DFT results

- ordered In0.5Al0.5P0.5As0.5 [Pm, No. 6], (0 1 0)-oriented surface, 10.2 Å thin film: DFT (PBE) calculated smallest direct gap 1.285 eV